Simulation summary

At the rev-vdW-DF2 level, Ir_Si in MoSi2(112) (tetragonal phase, Si termination, depth 0.5 Å) (remark: this method missed its lab check on pure metals; metastable, as a structure with a displaced host atom lies lower) shows an Ir_Si defect formation energy with chemical potentials from solid Ir and solid Si of 0.48 eV and a solute segregation energy (zero at the corresponding site 4.4 Å deep, negative where this site is more stable) of -2.15 eV.

At the optB88-vdW//rev-vdW-DF2 level, the dissociation of adsorbed OC(O)CHC(O)O into adsorbed OC(O)CC(O)O and H on Pt(111) (remark: not checked against measurements) shows a reaction energy relative to isolated adsorbed species, without coadsorbate interactions of 0.17 eV.

According to binary-encounter-Bethe (BEB) theory on G0W0 levels//ωB97X-D3(BJ), gaseous GeMe2Et (name: ethyldimethylgermanium) (remark: not checked against measurements) has a Maxwellian electron-impact ionization rate coefficient at Te = 2 eV of 7.4e-16 m³/s, a Maxwellian electron-impact ionization rate coefficient at Te = 3 eV of 4.7e-15 m³/s, a Maxwellian electron-impact ionization rate coefficient at Te = 5 eV of 2.7e-14 m³/s and a Maxwellian electron-impact ionization rate coefficient at Te = 10 eV of 1.3e-13 m³/s.

According to optB88-vdW//rev-vdW-DF2, CH2CHNH2 adsorbed on Al-terminated Ni2Al3(10-11) (remark: the same calculation in rev-vdW-DF2 missed its lab check) has a binding energy to the surface (negative if bound) of -2.35 eV and a reaction energy to form it from the gases CH4, NH3 and H2 of 0.41 eV.

At the optB88-vdW//rev-vdW-DF2 level, the reaction SiH2I2* → SiHI2* + H* on Si-terminated PtSi(011) (axes b < a < c) precovered with 3.8 CH3 per nm² (1.58 nm² surface supercell) (remark: the same calculation in rev-vdW-DF2 missed its lab check on clean surfaces' barriers; it binds differently on the clean surface) shows a change in transition-state energy from the clean surface, with both energies relative to the gas of -0.25 eV.

At the r²SCAN+rVV10 on rescaled r²SCAN geometries level, the Cl–vacancy complex in W [Pm-3n, cubic] (minimum-energy site among the crystallographically distinct W positions) (remark: not checked against measurements) shows a log10 of the vacancy concentration per host atom required to trap 50% of the Cl at 100 °C of -78.1, a log10 of the vacancy concentration per host atom required to trap 50% of the Cl at 400 °C of -43.7 and a log10 of the vacancy concentration per host atom required to trap 50% of the Cl at 800 °C of -27.7.

According to PBEsol on HSE06 geometries, a Si dangling bond (backed by three C) with added SH (charge +1; spin moment 1 μB; 0.7 Å into the amorphous SiO2 from the interface at the Si face (0001) of 4H-SiC; nearest its centre are S at 0.8 Å, H at 1.3 Å and Si at 1.7 Å) in a stack of SiO2 on the (0001) and (000-1) surfaces of 4H-SiC (remark: atoms' shifts narrowly missed their lab check; one small model of the interface) has an initial-state Si 2p binding energy shift due to the defect, for a single atom 1.7 Å from the defect centre of 1.57 eV, a defect-induced C 1s BE shift without final-state effects (one atom 2.6 Å from the defect center, lower signed value of the 2 site types there) of 0.69 eV, an initial-state C 1s core-electron binding energy shift (ΔCEBE) induced by the defect on one atom lying 2.6 Å from its centre, the higher in value of 2 classes at that radius of 0.75 eV, a defect-induced O 1s BE shift without final-state effects (one atom 2.6 Å from the defect center, lower signed value of the 2 site types there) of 0.84 eV, an initial-state O 1s core-electron binding energy shift (ΔCEBE) induced by the defect on one atom lying 2.6 Å from its centre, the higher in value of 2 classes at that radius of 1.21 eV and an initial-state O 1s binding energy shift due to the defect, for a single atom 2.8 Å from the defect centre of 0.74 eV.

According to r²SCAN+rVV10//rev-vdW-DF2, TaF5 adsorbed on Al-terminated Al3Ta(110) precovered with 2.9 C2H5 per nm² (1.4 nm² cell) (remark: the same calculation in rev-vdW-DF2 missed its lab check on clean surfaces) has a binding energy to the surface (negative if bound) of -2.48 eV and a ΔΔE_ads vs. clean surface (positive = weaker binding) of 0.09 eV.

At the rev-vdW-DF2 level, SiH3CH3 on Si-terminated tetragonal WSi2(112) with 8.0 preadsorbed Cl atoms per nm² (1.24 nm² surface supercell) (remark: this method missed its lab check on clean surfaces; the surface itself rearranges; the layer rearranges into a lower form than its reference; may include a further rebuilding of the surface) shows a binding energy to the surface (negative if bound) of -0.28 eV and a ΔΔE_ads vs. clean surface (positive = weaker binding) of 0.04 eV.

According to ωB97M-V/SMD//B3LYP-D4, the intermediate in the aqueous oxidation of the Si-H bond of Si-H on the dimer of a nine-atom cage cut from Si(100) and capped with H (a cluster model of silicon) by H2O2 with NH3 (3 further explicit waters, etchant at 1 mol/L, its parts already together, multistep oxidation; at this point: adduct) has a Si–H(leaving group) Wiberg bond index of 0.89, a central Si atomic charge (IAO) of 0.36 e, an IAO-derived partial atomic charge on the H being displaced of -0.14 e and a Wiberg bond index (WBI) for the new Si-O bond of 0.33.

According to DD-PBE0 on HSE06 geometries, a nickel-on-silicon substitution in zinc-blende SiGe [F-43m, cubic] (an ordered alloy, charge +1, spin 1/2, about C3v symmetry, nucleus: Ni with 4 Ge at 2.31 to 2.35 Å, part of the defect and with the most spin) (remark: sensitive to the k-mesh) has a N↑ − N↓ in the atom's Voronoi cell of 0.378 electrons.

According to binary-encounter-Bethe (BEB) theory on G0W0 levels//ωB97X-D3(BJ), gaseous Ir(PF3)3 (name: tris(trifluorophosphine)iridium) (remark: not checked against measurements) has a total EI cross section (8 eV) of 0.00275 Å², a total EI cross section (10 eV) of 0.376 Å², a total EI cross section (12 eV) of 1.31 Å², a total EI cross section (15 eV) of 2.80 Å², a total EI cross section (20 eV) of 6.16 Å² and a total EI cross section (30 eV) of 13.4 Å².

At the HISS level, an oxygen vacancy (V_O) in the vicinity of the β-Ga2O3(-201)/amorphous SiO2 interface (1.7 Å into β-Ga2O3 from interface 1, site bonded to 3 Ga) (remark: one site in one model; a metastable level in HSE06; the same calculation in HSE06 missed its lab check) shows an ε(+1/0) above the β-Ga2O3 valence band maximum of 3.70 eV.

At the optB86b-vdW on r²SCAN geometries level, a beryllium-on-aluminum substitution in RuAl [Pm-3m, cubic] (remark: not checked against measurements) shows a Be impurity formation energy, referenced to bulk Be and bulk Al of 1.37 eV.

According to rev-vdW-DF2, SiHCl2 on silicon-terminated CoSi2(111) with a pre-existing acetylacetonate (acac) coverage of 3.4 per nm² (1.49 nm² cell, acac: acetylacetonate) (remark: the surface itself rearranges; the layer has a lower arrangement that the search missed) has a shortest adsorbate-surface Si-Si bond length of 2.33 Å, a length of the longest Cl-Si bond within the adsorbed species of 2.15 Å and an adsorbate Si–H bond length of 1.46 Å.

According to rev-vdW-DF2 on r²SCAN+rVV10 geometries, one H2O molecule in ZrSiO4 in the amorphous state (remark: not checked against measurements; a learned potential made the glass; for the intact gas, which may also react with the glass; in some cells one of the path's saddles is unconfirmed, so the barrier may be too low, or a lower path may be missing) has an activation energy for permeation, from the gas phase to the top of the easiest path through the glass (median of 5 cells) of 0.58 eV and a median Ea for diffusion (highest transition state on the easiest route through the glass vs. the most stable site, n = 5 cells) of 1.62 eV.